Computed values

r2SCAN+rVV10+SOC gives a neutral Sn vacancy defect (VSn) (site 1 of 2) in PbCdSn₂Te₄ [P2/m, monoclinic] (pure-element reservoirs, 32-atom supercell) (remark: doubtful: it includes the strain energy of another functional's geometry) a ΔEf of 0.81 eV.